Calculated properties

aqueous-phase [Hg(C<sub>3</sub>H<sub>4</sub>N<sub>2</sub>)(H<sub>2</sub>O)<sub>5</sub>]2+, distorted octahedral, singlet, ligand bound by 1 ring N, protonated at ring N; ligand, in any protonation state: pyrazole
functional: ωB97M-V/SMD//B3LYP-D4 with no outer waters
WBI(Hg–N_ring): 0.33
min. Hg–O(aqua) Wiberg bond order (WBO): 0.04
max. WBI(Hg–OH2): 0.17